bare Ru(0001) as against amorphous SiO₂ with 4.1 × 10¹⁴ OH/cm², initial uptake of RuO4 after the inhibitor butyl(dimethylamino)dimethylsilane (100 Pa; a full layer wherever it stays), p_precursor = 10 Pa; transition-state theory on rev-vdW-DF2//r2SCAN+rVV10 (no better than guessing on published processes) (remark: this method missed its lab check on sticking probabilities; first steps on ideal surfaces, not a film's selectivity; one patch of a glass that a learned potential made; the slab has a lower form; this approach missed its lab check on selectivity; uptake on Ru(0001) may be too high; uptake on SiO2 may be too high); decadic logarithm of the uptake rate ratio r(Ru(0001))/r(SiO₂) at 150 °C 8.6; decadic logarithm of the uptake rate ratio r(Ru(0001))/r(SiO₂) at 250 °C 8.5